Calculated properties

## Li2Cu2TeO6 in C2/m, monoclinic, (110) slab, outermost layer O, subsurface Cu, from the bulk band edges
DFT-HSE06 results
ionization potential: 7.1 eV

## Mg2ScNbO6 in R3, rhombohedral, (11-20) slab, outermost layer O, subsurface O and O, from the bulk band edges
DFT-HSE06 results
ionization potential: 8.1 eV

## C4H8Li2O8 in P-1, (1-11) surface, ending in H (out of C2H3) over HO, HO, O, C2H2 (out of C2H3) and H, from the bulk band edges
r²SCAN+rVV10 results
ionization potential: 6.6 eV

## HP3-silicon(IV) sulfide, (112) slab, outermost layer half a layer of S, subsurface Si, from the bulk band edges
DFT-HSE06 results
ionization potential: 7.3 eV